SevenNet-l3i5 (machine-learned potential) gives a Te_Cd⁰ center in Cd2HgSTe2 (I-4m2) (30-atom supercell, referenced to the pure elements) a formation energy of 1.5 eV.
optPBE-vdW predicts that a La_i⁰ center in La5CSe4 (I4) (40-atom supercell, referenced to the pure elements) (remark: doubtful: it includes the strain energy of another functional's geometry) has a formation energy of 3.2 eV.
MACE-MPA-0 (machine-learned potential) predicts that a V_Ca⁰ center in Ca2Au3Zn6 (P31m) (33-atom supercell, referenced to the pure elements) has a formation energy of 2.7 eV.
HSE gives a V_Pt⁰ center (10-fold site) in YPt5As (P4/mmm) (28-atom supercell, referenced to the pure elements) (remark: doubtful: it includes the strain energy of another functional's geometry) a formation energy of 1.5 eV.
r²SCAN predicts that a V_U⁰ center in fluorite UO2 (24-atom supercell, O-rich conditions) has a formation energy of -8.5 eV.
r2SCAN+rVV10 gives a V_In⁰ center in CoPdAu2In (P3m1) (30-atom supercell, referenced to the pure elements) (remark: doubtful: it includes the strain energy of another functional's geometry) a formation energy of 2.4 eV.
r²SCAN predicts that an Ag_Ca⁰ center in CaAg4P2 (P4_2/mnm) (28-atom supercell, referenced to the pure elements) has a formation energy of 3.8 eV.
PET-OMAD-S (machine-learned potential) gives an Ag_i⁰ center in Ca2AgZn5 (P2_1/m) (32-atom supercell, referenced to the pure elements) a formation energy of 0.1 eV.